Crystal  Space group  Case  Functional  Remark  Result
Fe₂PtNi  Pmmm, #47  -  DFT-PBEsol  -  N(E) within ~0.2 eV of E_F 0.633 states/eV per atom; Fermi velocity averaged over the Fermi surface 4.072 10⁵ m/s; DOS spin polarization near E_F -40.41 %; maximum site-projected spin moment 2.670 μB
NaLiNb2O6  R3  -3.6% biaxial strain in the (0001) plane, other dimensions held  GLLB-SC  doubtful  m_e* 1.92 m_e